Simulation summary

crystal	case	method	remark	result
5L-WS2 in the AbA BcB AbA BaB AcA configuration	sites lettered from the bottom, anions in capitals	DFT (LDA)	not checked against measurements	mean electrostatic potential at layer 2's atoms minus layer 1's (from the bottom) -65.6 mV; mean electrostatic potential at layer 3's atoms minus layer 2's (from the bottom) 76.4 mV; mean electrostatic potential at layer 4's atoms minus layer 3's (from the bottom) 0.1 mV; mean electrostatic potential at layer 5's atoms minus layer 4's (from the bottom) -90.0 mV
5-layer stack of BN in Ab Ca Bc Ca Ab stacking	sites lettered from the bottom, anions in capitals	DFT (LDA)	not checked against measurements	mean electrostatic potential at layer 2's atoms minus layer 1's (from the bottom) -131.4 mV; mean electrostatic potential at layer 3's atoms minus layer 2's (from the bottom) -142.9 mV; mean electrostatic potential at layer 4's atoms minus layer 3's (from the bottom) 142.9 mV; mean electrostatic potential at layer 5's atoms minus layer 4's (from the bottom) 131.4 mV
a 4-layer stack of WSe2 in AbA BcB CaC AcA stacking	sites lettered from the bottom, anions in capitals	rev-vdW-DF2	not checked against measurements	mean electrostatic potential at layer 2's atoms minus layer 1's (from the bottom) -42.8 mV; mean electrostatic potential at layer 3's atoms minus layer 2's (from the bottom) -52.8 mV; mean electrostatic potential at layer 4's atoms minus layer 3's (from the bottom) -10.8 mV
a 5-layer stack of MoS2 in AbA CaC AcA CbC BcB stacking	sites lettered from the bottom, anions in capitals	DFT (LDA)	not checked against measurements	mean electrostatic potential at layer 2's atoms minus layer 1's (from the bottom) 93.7 mV; mean electrostatic potential at layer 3's atoms minus layer 2's (from the bottom) 0.0 mV; mean electrostatic potential at layer 4's atoms minus layer 3's (from the bottom) -80.9 mV; mean electrostatic potential at layer 5's atoms minus layer 4's (from the bottom) -15.3 mV